| Crystal | System | Method | Remark | Result |
|---|---|---|---|---|
| shorted parallel-plate capacitor made of (0001)-oriented WZ Al0.67Sc0.33N and (111)-oriented, titanium-terminated TiN electrodes | 8 cation planes thick, ordered alloy with zigzag chains of the rarer cation, at +1% biaxial strain, rock-salt TiN strained to fit the film, abrupt single-domain model | r2SCAN+rVV10 | not checked against measurements | through-thickness electric field in the film (positive along P, negative against it) 6.0 MV/cm |
| w-AlN(0001) capacitor with SrO-terminated SrRuO3(001) electrodes under short-circuit boundary conditions | single-domain ferroelectric 8 cation planes thick, misfit taken up by straining cubic perovskite SrRuO3, abrupt interfaces | LDA on r2SCAN+rVV10 geometries | not checked against measurements; an electrode reconstructed; carriers spilled into the film in r2SCAN+rVV10, so barriers and fields reflect a pinned band edge, not the interface | through-thickness electric field in the film (positive along P, negative against it) -26.5 MV/cm |
| Nb/o-ZrO2/Nb stack in short circuit ((001)-oriented Pca2_1 film, (110)-oriented metal) | ferroelectric thickness 8 cation layers, mismatch strain applied to the bcc Nb metal, abrupt junctions, one domain, P referred to centrosymmetric cubic fluorite | RPBE on r2SCAN+rVV10 geometries | not checked against measurements | through-thickness electric field in the film (positive along P, negative against it) -1.4 MV/cm |
| W/o-Hf0.5Zr0.5O2/W stack in short circuit ((001)-oriented Pca2_1 film, (110)-oriented metal) | 8 cation planes thick, ordered alloy, bcc W strained to fit the film, abrupt single-domain model, polarization counted from cubic fluorite, with 1/2 O removed and 1/2 N added for each outermost cation at its top interface, polarized away from the top interface | r2SCAN+rVV10 | not checked against measurements | through-thickness electric field in the film (positive along P, negative against it) 1.4 MV/cm |
| wurtzite-type AlN(0001) layer contacted on both sides by grounded WSi2(110) electrodes | 8 cation planes thick, tetragonal WSi2 strained to fit the film, abrupt single-domain model | RPBE on r2SCAN+rVV10 geometries | not checked against measurements; an electrode reconstructed | through-thickness electric field in the film (positive along P, negative against it) 1.8 MV/cm |
| TiN(110)/Pca2_1-Hf0.5Zr0.5O2(001)/TiN(110) heterostructure under short-circuit boundary conditions | d = 8 cation planes, ordered cation sublattice, B1-phase TiN strained to be commensurate with the film, one domain, abrupt junctions, P referred to the cubic fluorite parent phase | TASK on r2SCAN+rVV10 geometries | not checked against measurements | through-thickness electric field in the film (positive along P, negative against it) -6.7 MV/cm |
| MFM capacitor of tetragonal (P4mm) KNbO3 (001) with its Ni-terminated NiAl(001) top and bottom electrodes shorted | monodomain ferroelectric of 17 cation planes with KO terminations, CsCl-type NiAl epitaxially strained to it, atomically sharp interfaces | RPBE on r2SCAN+rVV10 geometries | not checked against measurements; a band edge is near the Fermi level in r2SCAN+rVV10, so carriers may spill into the film | through-thickness electric field in the film (positive along P, negative against it) -2.4 MV/cm |
| short-circuited Pt(001)/PbTiO3(001)/Pt(001) capacitor with a tetragonal P4mm film | 13 cation planes thick, ending in PbO, fcc Pt strained to fit the film, abrupt single-domain model | RPBE on r2SCAN+rVV10 geometries | not checked against measurements | through-thickness electric field in the film (positive along P, negative against it) -1.4 MV/cm |
| Ru/o-Hf0.5Zr0.5O2/Ru stack in short circuit ((111)-oriented Pca2_1 film, (0001)-oriented metal) | 6 cation planes thick, ordered alloy, hcp Ru strained to fit the film, abrupt single-domain model, polarization counted from cubic fluorite, with 1/4 O removed for each outermost cation at its top interface, polarized away from the top interface | TASK on r2SCAN+rVV10 geometries | not checked against measurements | through-thickness electric field in the film (positive along P, negative against it) 2.6 MV/cm |
| shorted capacitor of monoclinic (P21/c) ZrO2 (001) between Ti-ended TiN(111) electrodes | 8 cation planes thick, clamped to the polar phase's lattice, twofold axis a along the polar phase's long axis, rock-salt TiN strained to fit the film, abrupt single-domain model | RPBE on r2SCAN+rVV10 geometries | not checked against measurements | magnitude of E_⊥ in the film 0.0 MV/cm |
| shorted metal-ferroelectric-metal structure of Pca2_1 Hf0.5Zr0.5O2(001) with N-terminated MoN(0001) as top and bottom electrodes | monodomain ordered-alloy ferroelectric 8 cation layers thick, NiAs-type MoN constrained to its in-plane lattice, abrupt interfaces, polarization with respect to Fm-3m fluorite | RPBE on r2SCAN+rVV10 geometries | not checked against measurements; the electrode is strained by up to 8.1%; an electrode reconstructed | through-thickness electric field in the film (positive along P, negative against it) 2.1 MV/cm |
| wurtzite-phase AlN(0001) layer between two platinum (111) contacts held at the same potential | ferroelectric: 16 cation layers, single domain, electrodes: FCC Pt strained to the ferroelectric, interfaces: abrupt | LDA on r2SCAN+rVV10 geometries | not checked against measurements; an electrode reconstructed | through-thickness electric field in the film (positive along P, negative against it) -0.1 MV/cm |
| a shorted capacitor of polar (Pca21) ZrO2 (111) between N-ended MoN(0001) electrodes | 6 cation planes thick, NiAs-type MoN strained to fit the film, abrupt single-domain model, polarization counted from cubic fluorite | PBEsol on r2SCAN+rVV10 geometries | not checked against measurements; an electrode reconstructed; the film became distorted at an interface | through-thickness electric field in the film (positive along P, negative against it) -1.7 MV/cm |
| short-circuited SrRuO3/PbTiO3/SrRuO3 (001) capacitor with a tetragonal P4mm film and SrO-terminated electrodes | t_FE = 25 cation layers, TiO2-terminated, cubic perovskite SrRuO3 strained to the FE lattice, sharp interfaces, single domain | TASK on r2SCAN+rVV10 geometries | not checked against measurements; sensitive to spin; carriers spilled into the film in r2SCAN+rVV10, so barriers and fields reflect a pinned band edge, not the interface | through-thickness electric field in the film (positive along P, negative against it) -4.8 MV/cm |
| Mo/o-Hf0.5Zr0.5O2/Mo stack in short circuit ((001)-oriented Pca2_1 film, (110)-oriented metal) | 8 cation layers, chemically ordered alloy, body-centered cubic Mo strained into lattice match with the film, sharp-interface monodomain model, P relative to Fm-3m fluorite, top-interface N excess of 1/2 per terminating cation, polarized from bottom to top | PBEsol on r2SCAN+rVV10 geometries | not checked against measurements | through-thickness electric field in the film (positive along P, negative against it) -0.3 MV/cm |
| short-circuited SrIrO3/PbZr0.5Ti0.5O3/SrIrO3 (001) capacitor with a tetragonal P4mm film and IrO2-terminated electrodes | 17 cation planes thick, ending in PbO, ordered alloy, cubic perovskite SrIrO3 strained to fit the film, abrupt single-domain model | RPBE on r2SCAN+rVV10 geometries | not checked against measurements; sensitive to spin | through-thickness electric field in the film (positive along P, negative against it) -3.4 MV/cm |
| a shorted capacitor of tetragonal (P4mm) BaTiO3 (001) between Ir-ended IrAl(001) electrodes | 16 cation planes thick, ending in TiO2 below and BaO above, CsCl-type IrAl strained to fit the film, abrupt single-domain model, polarized toward the top interface | r2SCAN+rVV10 | not checked against measurements; the electrode is strained by up to 6.2% | through-thickness electric field in the film (positive along P, negative against it) 1.2 MV/cm |
| short-circuited capacitor of tetragonal P4mm KNbO3(001) with TiN(001) electrodes | 17 cation planes thick, ending in NbO2, rock-salt TiN strained to fit the film, abrupt single-domain model | r2SCAN+rVV10 | not checked against measurements; the electrode is strained by up to 6.0%; sensitive to the k-mesh; carriers spilled into the film in r2SCAN+rVV10, so barriers and fields reflect a pinned band edge, not the interface | through-thickness electric field in the film (positive along P, negative against it) -0.1 MV/cm |
| wurtzite-structured Al0.75Sc0.25N(0001) thin film with hafnium (0001) top and bottom electrodes shorted together | monodomain film with 8 cation planes, chemically ordered with the minority cation in zigzag chains, lattice mismatch taken up by straining the hcp Hf | LDA on r2SCAN+rVV10 geometries | not checked against measurements; an interface reacted | through-thickness electric field in the film (positive along P, negative against it) 3.9 MV/cm |
| a shorted capacitor of wurtzite Al0.67Sc0.33N (0001) between Pd(111) electrodes | 8 cation planes thick, ordered alloy with zigzag chains of the rarer cation, fcc Pd strained to fit the film, abrupt single-domain model | r2SCAN+rVV10 | not checked against measurements | through-thickness electric field in the film (positive along P, negative against it) -1.6 MV/cm |
| wurtzite-structured AlN(0001) thin film with ruthenium (0001) top and bottom electrodes shorted together | 6 cation planes thick, hcp Ru strained to fit the film, abrupt single-domain model | LDA on r2SCAN+rVV10 geometries | not checked against measurements; the film is so thin that its interfaces distort its middle; sensitive to the k-mesh | through-thickness electric field in the film (positive along P, negative against it) 1.3 MV/cm |
| a shorted capacitor of tetragonal (P4mm) KNbO3 (001) between TiC(001) electrodes | 17 cation planes thick, ending in NbO2, rock-salt TiC strained to fit the film, abrupt single-domain model | PBEsol on r2SCAN+rVV10 geometries | not checked against measurements; the electrode is strained by up to 8.1%; sensitive to the k-mesh; carriers spilled into the film in r2SCAN+rVV10, so barriers and fields reflect a pinned band edge, not the interface | through-thickness electric field in the film (positive along P, negative against it) -0.9 MV/cm |
| a shorted capacitor of wurtzite Al0.67Sc0.33N (0001) between Pt(111) electrodes | 8 cation planes thick, ordered alloy with zigzag chains of the rarer cation, at -2% biaxial strain, fcc Pt strained to fit the film, abrupt single-domain model | RPBE on r2SCAN+rVV10 geometries | not checked against measurements | through-thickness electric field in the film (positive along P, negative against it) 2.1 MV/cm |
| MFM capacitor of tetragonal (P4mm) BaTiO3 (001) with its Rh-terminated RhAl(001) top and bottom electrodes shorted | monodomain ferroelectric of 17 cation planes with TiO2 terminations, CsCl-type RhAl epitaxially strained to it, atomically sharp interfaces | r2SCAN+rVV10 | not checked against measurements; the electrode is strained by up to 5.7%; carriers spilled into the film in r2SCAN+rVV10, so barriers and fields reflect a pinned band edge, not the interface | through-thickness electric field in the film (positive along P, negative against it) -1.6 MV/cm |
| wurtzite-phase Al0.67Sc0.33N(0001) layer between two aluminum (111) contacts held at the same potential | 8 cation planes thick, ordered alloy with zigzag chains of the rarer cation, fcc Al strained to fit the film, abrupt single-domain model, with 2/3 N added for each outermost cation at its top interface, polarized toward the top interface | r2SCAN+rVV10 | not checked against measurements; an electrode reconstructed | through-thickness electric field in the film (positive along P, negative against it) 0.2 MV/cm |
| shorted parallel-plate capacitor made of (0001)-oriented WZ Al0.67Sc0.33N and (111)-oriented, nitrogen-terminated VN electrodes | 8-cation-plane alloy slab with ordered zigzag chains of the minor cation, VN in the NaCl structure epitaxially strained to the slab, atomically abrupt contacts, no domain walls | LDA on r2SCAN+rVV10 geometries | not checked against measurements; an electrode reconstructed; sensitive to spin | through-thickness electric field in the film (positive along P, negative against it) -0.3 MV/cm |
| short-circuited SrIrO3/BaTiO3/SrIrO3 (001) capacitor with a tetragonal P4mm film and SrO-terminated electrodes | t_FE = 17 cation layers, TiO2-terminated, cubic perovskite SrIrO3 strained to the FE lattice, sharp interfaces, single domain | TASK on r2SCAN+rVV10 geometries | not checked against measurements | through-thickness electric field in the film (positive along P, negative against it) -2.2 MV/cm |
| wurtzite-structured Al0.67Sc0.33N(0001) thin film with boron-terminated TiB2(0001) top and bottom electrodes shorted together | film thickness: 8 cation planes, alloy order: zigzag minority-cation chains, electrodes: AlB2-type TiB2 strained to the film, interfaces: abrupt, single domain | self-consistent HSE06 on r2SCAN+rVV10 geometries | not checked against measurements; the electrode is strained by up to 6.8%; an electrode reconstructed; a hybrid is unreliable in the metal | through-thickness electric field in the film (positive along P, negative against it) 9.3 MV/cm |
| a shorted capacitor of wurtzite AlN (0001) between Ti-ended TiN(111) electrodes | 16 cation planes thick, rock-salt TiN strained to fit the film, abrupt single-domain model | LDA on r2SCAN+rVV10 geometries | not checked against measurements; sensitive to spin | through-thickness electric field in the film (positive along P, negative against it) 0.7 MV/cm |
| a shorted capacitor of polar (Pca21) HfO2 (001) between Ta-ended TaC(111) electrodes | 8 cation planes thick, rock-salt TaC strained to fit the film, abrupt single-domain model, polarization counted from cubic fluorite | r2SCAN+rVV10 | not checked against measurements | through-thickness electric field in the film (positive along P, negative against it) 3.5 MV/cm |
| a shorted capacitor of wurtzite Zn0.67Mg0.33O (0001) between Pt(111) electrodes | 8 cation planes thick, ordered alloy with zigzag chains of the rarer cation, fcc Pt strained to fit the film, abrupt single-domain model | r2SCAN+rVV10 | not checked against measurements | through-thickness electric field in the film (positive along P, negative against it) 3.2 MV/cm |
| shorted metal-ferroelectric-metal structure of Pca2_1 HfO2(001) with Ta-terminated TaN(111) as top and bottom electrodes | monodomain film of 8 cation layers, rocksalt TaN electrodes strained to the film lattice, sharp interfaces, P relative to cubic fluorite | LDA on r2SCAN+rVV10 geometries | not checked against measurements; an electrode reconstructed | through-thickness electric field in the film (positive along P, negative against it) 3.4 MV/cm |